{"formula": "NaScTi2O6", "sg": "#146", "xc": "SG4", "theoretical band gap [eV]": 3.24}
{"formula": "CsRbNaAlH6", "sg": "#216", "case": "under biaxial strain of -1% in the (001) plane", "xc": "hybrid DFT (HSE06)", "theoretical band gap [eV]": 3.23}
{"formula": "α′-Ag3In", "sg": "#221", "xc": "hybrid DFT (HSE06)", "min. optical phonon freq. at Γ (imag. as negative) [cm^-1]": 91.11}
{"formula": "V2ZrN", "sg": "#65", "xc": "DFT (r2SCAN)", "mean atomic volume [Å^3/atom]": 13.4}
{"formula": "AgCa2GaTe4", "sg": "#121", "xc": "DFT (r2SCAN)", "ρ_calc [g/cm³]": 4.275, "average nearest-neighbor distance ⟨dNN⟩ [Å]": 2.773, "unit-cell parameter a [Å]": 6.640, "unit cell dimension c [Å]": 13.54, "average distance from the Ca site to its 4 nearest neighbors [Å]": 3.042}
{"formula": "K2CaCdBiSb", "sg": "#24", "xc": "SevenNet-l3i5 (machine-learned potential)", "min. optical phonon freq. at Γ (imag. as negative) [cm^-1]": 35.46}
{"formula": "ordered MnS0.25Se0.75", "sg": "#8", "xc": "DFT (PBEsol)", "remark": "not the ground state", "formation energy [eV atom⁻¹]": -0.20}
{"formula": "Mg5TiAl2", "sg": "#21", "xc": "DFT (r2SCAN)", "mean atomic volume [Å^3/atom]": 19.8}
{"formula": "AsTeBr", "sg": "#186", "xc": "PET-OMat-S+D3(BJ) (machine-learned potential)", "incompressibility [GPa]": 25}
{"formula": "LaLiO2", "sg": "#194", "xc": "DFT (r2SCAN)", "total (electronic + ionic) dielectric constant": 14.3}
{"formula": "TiZrInGa", "sg": "P4mm", "xc": "SevenNet-l3i5 (machine-learned potential)", "remark": "doubtful: it relaxed to a cell whose proportions differ from the given one's by over 8%", "GH [GPa]": 18.70, "isotropic Young's modulus in the Voigt–Reuss–Hill (VRH) scheme [GPa]": 52.70, "elastic stiffness c11 [GPa]": 119.5, "elastic stiffness c12 [GPa]": 80.72, "elastic stiffness c13 [GPa]": 91.74, "elastic stiffness c33 [GPa]": 100.4}
{"formula": "ilmenite-type sodium niobate", "sg": "#148", "case": "under biaxial strain of +1% in the (0001) plane", "xc": "DFT (r2SCAN)", "εzz (z normal to the (0001) plane) [%]": -0.629}
{"formula": "Ni2CuIn", "sg": "#123", "xc": "DFT (PBEsol)", "remark": "doubtful", "Fermi-surface average of vF [10⁵ m/s]": 3.963}
{"formula": "vacancy-ordered double perovskite cesium zirconium bromide", "case": "at the lattice parameters of Rb2ZrBr6", "xc": "DFT (PBEsol)", "remark": "without LO-TO splitting", "highest Γ-point phonon frequency [cm^-1]": 228}
{"formula": "YRuCu", "sg": "Imma", "case": "-2% biaxial strain in the (001) plane", "xc": "PET-OMat-S (machine-learned potential)", "mean atomic volume [Å^3/atom]": 16.9}
{"formula": "Li2RhIn", "sg": "#216", "case": "at the lattice parameters of Li2AgIn", "xc": "DFT (r2SCAN)", "DOS near EF (about ±0.2 eV) [states/eV per atom]": 0.385, "Fermi-surface average of vF [10⁵ m/s]": 7.122, "unscreened plasma energy averaged over polarisation directions [eV]": 5.611, "direction-averaged ρλ [10⁻¹⁶ Ω m²]": 12.04}